## HfTiS$_{2}$Se$_{2}$ in C2/m, two-dimensional (2D) nanosheet, 4 monolayers
r²SCAN results
ionisation energy: 5.80 eV

## Zn$_{2}$Al$_{3}$InSi$_{2}$N$_{8}$ in C2
HSE06 results
calculated band gap E$_{g}$: 4.07 eV

## intermetallic ZrTiPd$_{14}$ in P4/mmm, neutral V$_\text{Pd}$ defect (site 4 of 5), simulation box of 32 atoms
HSE06 results
density of states N(E) averaged over approximately E$_{F}$ ± 0.4 eV: 0.520 states/eV per atom

## scandium chromium hydride Sc$_{2}$CrH$_{6}$ in Fm$\bar{3}$m, (111) surface, 3.7-Å-thick slab
HISS results
ionisation energy: 3.56 eV

## zirconium nickel silicide ZrNi$_{2}$Si$_{2}$ in I4/mmm, (100) surface, 7.5-Å-thick slab
HSE06 results
remark: doubtful: it includes the strain energy of another functional's geometry
surface energy γ: 2.51 J/m^2

## intermetallic Mn$_{2}$FeNi in I$\bar{4}$m2
r²SCAN results
magnetization M: 2.69 μB/atom

## intermetallic Ti$_{3}$MoAlCo in Amm2
optPBE-vdW results
remark: doubtful: it includes the strain energy of another functional's geometry
mixing enthalpy with respect to Cmmm Ti$_{3}$MoAl$_{2}$ and Cmmm Ti$_{3}$MoCo$_{2}$: 44.88 meV/atom

## intermetallic Y$_{4}$Ag$_{2}$InGa in R$\bar{3}$m, (11$\bar{2}$0) surface, 12.8-Å-thick slab
HSE12 results
density of states N(E) averaged over approximately E$_{F}$ ± 0.2 eV: 0.437 states/eV per atom

## beta-TaNO, Pt$_\text{Ta}$ defect, sublattice concentration 1/8
r²SCAN results
energy of substitution: 8.96 eV

## HfNH in F-43m, (110) surface, 7.0 Å film
GGA-PBEsol results
conduction band minimum below the vacuum level: 2.65 eV

## scandium iridium arsenide Sc$_{6}$IrAs$_{2}$ in P$\bar{6}$2m, (10$\bar{1}$0) surface, 6.3-Å-thick slab
GGA-PBEsol results
density of states N(E) averaged over approximately E$_{F}$ ± 0.2 eV: 1.115 states/eV per atom

## Hf2Zr2CN3 in P3m1, Bi substituting for Zr (next to 6 N), 1 in 8
LAK results
density of states N(E) averaged over approximately E$_{F}$ ± 0.4 eV: 0.248 states/eV per atom

## calcium rhodium nickel germanide Ca$_{2}$RhNiGe$_{2}$ in P$\bar{4}$m2, Ag$_\text{Rh}$ defect, sublattice concentration 1/4
r²SCAN results
unit-cell parameter a: 4.227 angstrom
c: 6.727 angstrom
average bond length at the dopant site (4 nearest neighbors): 2.578 angstrom
per-atom volume change ΔV/V$_{0}$: 1.737 %

## ilmenite-type LiNbO$_{3}$, Co$_\text{Li}$ defect, 12.5% Co doping
GGA-PBEsol results
total magnetization of the cell: 2 μ_B
maximum atom-resolved spin moment: 1.949 μ_B

## AuCu$_{2}$SiS$_{4}$ in I$\bar{4}$2m, neutral V$_\text{Si}$ defect, simulation box of 32 atoms
r²SCAN results
remark: doubtful: the average over energy may be far from the value at the Fermi level itself, and can even change the other way
density of states N(E) averaged over approximately E$_{F}$ ± 0.4 eV: 0.592 states/eV per atom

## La$_{4}$GeTe$_{3}$ in Cmmm, Se$_\text{Te}$ defect (site 2 of 2), sublattice concentration 1/12
GGA-PBEsol results
density of states N(E) averaged over approximately E$_{F}$ ± 0.4 eV: 0.465 states/eV per atom

## intermetallic Pt$_{2}$Pd$_{3}$Cu in P4/mmm
EAM (force field) results
bulk modulus K: 200 GPa

## rubidium silver rhodium chloride Rb$_{2}$AgRhCl$_{6}$ in Fm$\bar{3}$m, (110) surface, 7.0-Å-thick slab
GGA-PBEsol results
surface energy γ: 0.27 J/m^2

## strontium ruthenium oxide SrRu$_{2}$O$_{6}$ in P$\bar{3}$1m, N$_\text{O}$ defect, sublattice concentration 1/18
r²SCAN results
energy of substitution: 2.88 eV

## scandium oxide ScO in R$\bar{3}$m, (11$\bar{2}$0) surface, 9.8-Å-thick slab
N12 results
workfunction: 2.48 eV

## CdZn2Se3 in P3m1, (11-20) surface, 4.1 Å film
LDA results
conduction band minimum below the vacuum level: 3.94 eV

## intermetallic BaSr$_{2}$Ca$_{3}$ in P4/mmm
HSEsol results
density of states N(E) averaged over approximately E$_{F}$ ± 0.4 eV: 1.212 states/eV per atom

## intermetallic Y$_{2}$IrNi in Amm2, (110) surface, 8.4-Å-thick slab
HSE12 results
density of states N(E) averaged over approximately E$_{F}$ ± 0.2 eV: 0.357 states/eV per atom

## intermetallic Ba$_{3}$LaAg$_{4}$ in P4/mmm
r²SCAN results
density of states N(E) averaged over approximately E$_{F}$ ± 0.2 eV: 0.932 states/eV per atom

## Sc2HfNiCu2Al3 in Cm, neutral Al vacancy (site 2 of 2), 27-atom cell
HSE06 results
density of states N(E) averaged over approximately E$_{F}$ ± 0.4 eV: 0.444 states/eV per atom

## TaPtSe$_{2}$Te$_{2}$ in P$\bar{3}$m1, neutral V$_\text{Se}$ defect, 24-site supercell, all Δμ = 0 relative to the elemental phases
LDA results
remark: doubtful: it includes the strain energy of another functional's geometry
E$_{f}$: 2.10 eV

## Ti3Ir2Si3 in Cmcm, Cu substituting for Ir, 1 in 12
HSE06 results
remark: doubtful: it includes the strain energy of another functional's geometry
energy of substitution: 1.64 eV

## cadmium magnesium zinc sulfide CdMgZnS$_{3}$ in Pm
HSE06 results
remark: doubtful: it includes the strain energy of another functional's geometry
mixing enthalpy with respect to R3m CdZn$_{2}$S$_{3}$ and R3m CdMg$_{2}$S$_{3}$: 3.284 meV/atom

## intermetallic TiV$_{3}$ in Cmcm, (110) surface, 9.9-Å-thick slab
rVV10 results
remark: doubtful: it includes the strain energy of another functional's geometry
surface energy γ: 2.45 J/m^2

## indium telluride In$_{3}$Te in Pnma, (001) surface, 6.5-Å-thick slab
GGA-PBEsol results
mean nearest-neighbour (NN) spacing: 3.012 angstrom
film thickness (nucleus to nucleus): 5.021 angstrom
closest atom–atom distance: 2.970 angstrom

## TiSn$_{2}$TaSe$_{5}$S$_{3}$ in Pm
rev-vdW-DF2 results
mean atomic volume: 23.8 Å3/atom

## Cu$_{2}$C$_{3}$S$_{3}$ in P$\bar{1}$, Be$_\text{S}$ defect (site 1 of 3), sublattice concentration 1/12
GGA-PBEsol results
density of states N(E) averaged over approximately E$_{F}$ ± 0.4 eV: 0.172 states/eV per atom